First-principles data

- reaction Al(hfac)* → Al* + hfac* on Ir(111), hfac: hexafluoroacetylacetonate: optB88-vdW//rev-vdW-DF2 (remark: this method puts whole depositions too far uphill) reaction energy relative to isolated adsorbed species, without coadsorbate interactions 1.40 eV